WMoS₄ in Pm, +0.75% biaxial strain in the (001) plane by GFN1-xTB (tight binding) => reciprocal of the direction-averaged inverse hole effective mass 0.741 m₀, strain-induced change in total energy 1.283 meV per atom, mean in-plane stress σ∥ (positive = tensile) 1.575 GPa
SbB₂N₃ in C2/m by rev-vdW-DF2 => reciprocal of the direction-averaged inverse hole effective mass 1.727 m₀
InPS₄ in I4̄, at 3 GPa by GGA-PBE => reciprocal of the direction-averaged inverse hole effective mass 0.785 m₀
WMo₃S₈ in Imm2, +2.4% biaxial strain in the (010) plane, other dimensions held by PBE+D3(BJ) => reciprocal of the direction-averaged inverse hole effective mass 0.635 m₀, strain-induced change in total energy 17.00 meV per atom, mean in-plane stress σ∥ (positive = tensile) 6.424 GPa
Hf₄SeS₇, free-standing 2D crystal by rVV10 => reciprocal of the direction-averaged inverse hole effective mass 0.249 m₀
LiInSe₂ in Pna2₁ by PBEsol+D3 => reciprocal of the direction-averaged inverse hole effective mass 0.587 m₀
In₂Ge₂O₇ in Fd3̄m by GLLB-SC (remark: doubtful) => reciprocal of the direction-averaged inverse hole effective mass 2.279 m₀
Cs₄BiNbCl₁₂ in R3̄m by r2SCAN meta-GGA => reciprocal of the direction-averaged inverse hole effective mass 2.890 m₀
rock-salt NaCl in Fm3̄m by DFT-LDA => reciprocal of the direction-averaged inverse hole effective mass 1.120 m₀
h-BN in P63/mmc, +2% uniaxial strain along [0001] by rev-vdW-DF2 (remark: doubtful) => reciprocal of the direction-averaged inverse hole effective mass 1.013 m₀
MgZnHf2O6 in R3 by GGA-PBE (remark: doubtful) => reciprocal of the direction-averaged inverse hole effective mass 2.222 m₀
MgSnO₂ in P4mm by DFT-LDA => reciprocal of the direction-averaged inverse hole effective mass 0.867 m₀